Simulation summary

We ran PBE on Li2TaSbO6 [R-3] and found that its electron effective mass is 0.66 m_e.
When Fe2CoPd [P4/mmm] is calculated with PBE, the magnetic moment is 1.91 μB/atom.
When SnBi2Se2S [Imm2] (-0.5% uniaxial strain along [010]) is calculated with PBE, the volume is 27.4 Å³/atom.
We ran PBE on Ce2HfO6 [P-3m1] (remark: doubtful: it includes the strain energy of another functional's geometry) and found that its formation energy is -3.37 eV/atom.
We ran PET-OMat-S (machine-learned potential) on HfSiC2 [R3m] (uniaxial strain ∥ [1-100]: +1.5%) and found that its volume is 13.5 Å³/atom.
When chalcopyrite zinc germanium arsenide (-3% axial strain along [001] at fixed cross-section) is calculated with PBE, the lowest optical phonon at the zone centre (negative if imaginary) is 62.99 cm⁻¹.
When ZnSeO3 [Pbca] is calculated with PBEsol, the electron effective mass is 0.97 m_e.
We ran PBE0@PBE on a freestanding sheet of ordered AlSe0.5S0.5 (at the lattice parameters of Ga2SeS) (remark: doubtful) and found that its electron affinity is 3.44 eV.